Calculated properties

When the product complex (PC) for the abstraction NiCl$_{2}$(g) + H(g) → NiCl(g) + HCl(g) (doublet) is calculated with ωB97X-D3(BJ), the nickel–chlorine distance for the bond that the reaction cleaves is 2.23 Å, the Ni–Cl Mayer BO (bond cleaved in the reaction) is 0.48, the hydrogen–chlorine distance for the bond that the reaction forms is 1.29 Å and the H–Cl Mayer BO (bond made in the reaction) is 0.94.